LAK predicts that monoclinic HfGeO4 (P21/c) has a mean electron mass of 0.43 electron masses.

DFT-r2SCAN gives orthorhombic ordered W0.5Mo0.5N (Pmm2) (-2% [100] uniaxial strain) (remark: doubtful: the average over energy may be far from the value at the Fermi level itself, and can even change the other way) a density of states within about 0.2 eV of the Fermi level of 0.502 states/eV per atom.